First-principles data

## a-InGaZnO4 (low density, 5.24 g/cc), Zn atom (bonded to 4 O; 3.07 Å from the defect) at interstitial H (charge -1; as H on metal; nearest metals Zn at 1.6 Å, Zn at 1.7 Å, Ga at 2.7 Å, Zn at 3.1 Å and In at 3.1 Å)
r2SCAN results
remark: such values missed their lab check; a learned potential made the glass; usually not the lowest form at this charge
QCC C_Q for Zn-67: 6.6 MHz
quadrupolar asymmetry parameter ηQ: 0.12

## Pt(MeCp)Me3 adsorbed on Si0.5Ge0.5(100)-(2×1), with one H on each dimer atom, coverage 0.82 per nm², intact
r2SCAN+rVV10 results
remark: not checked against measurements; one random arrangement of the alloy
adsorption energy (negative if bound): -0.53 eV

## HBr* + O* -> OH* + Br* step on the Mo(111) slab
rev-vdW-DF2 results
remark: not checked against measurements
ΔrE for separately adsorbed species: -1.87 eV

## β-Si3N4 [P63/m], Ge on Si's site, charge -1, spin 1/2, about Cs symmetry, nucleus: Si with 4 N at 1.70 to 1.75 Å, 3.15 Å from the atom with the most spin
HSE06 results
remark: this charge is never the stable one; the isotropic part lacks core polarization
²⁹Si isotropic hf coupling (Axx + Ayy + Azz)/3: -20.7 MHz
²⁹Si anisotropic hyperfine parameter b (with A∥ = a + 2b): -1.12 MHz